When an In atom (with a share of the trapped electrons; neighbours O at 2.13, 2.14, 2.21 and 2.24 Å; nearest metal In at 2.81 Å; 1.72 Å from the defect) at an O vacancy (charge 0; the missing O was bonded to 2 In and 1 Ga; nearest metals In at 1.7 Å, In at 1.8 Å, Ga at 2.2 Å, Ga at 2.9 Å and In at 3.4 Å) in amorphous InGaZnO<sub>4</sub> with a low mass density of 5.24 g cm⁻³ is calculated with r2SCAN ΔSCF (remark: not checked against measurements; a learned potential made the glass), the ΔBE(In 3d) relative to the In mean in the defect-free film is -0.63 eV.